Computed values

When a surface Ta atom (bonded to H and 10 Ta, and to O of the adsorbate; 0.1 Å above the adsorbate-free surface's top heavy atom) beside reacted iPrOH (split into C3H7O (on Ta) and H (on Ta)) on bare Ta(110) (coverage 0.81 per nm²) is calculated with r²SCAN+rVV10 (remark: other products may be lower), the Ta–H bond length is 2.00 Å, the shortest Ta–Ta bond length is 2.80 Å, the largest bond length d(Ta–Ta) is 3.30 Å and the length of the Ta-O bond to the adsorbed species is 2.20 Å.